Simulation summary

Compound	Case	Method	Remark	net growth per cycle (GPC) of Ir at 200 °C [atoms/nm²]
plasma-free ALD of Ir metal on Ir(111) by successive pulses of Ir(CH2CHCH2)(CO)3, HI and H2	doses: 10 Pa for 2 s then 100 Pa for 10 s then 100 Pa for 10 s, with 5 s purges	a mean-field microkinetic model on optB88-vdW//rev-vdW-DF2 (worse than guessing on published processes)	this model missed its lab check; the model has no sink for the precursor's carbon, so any that stays limits growth; self-limited growth, with solid C favoured; growth that counts as self-limited may still rise with the dose	4.7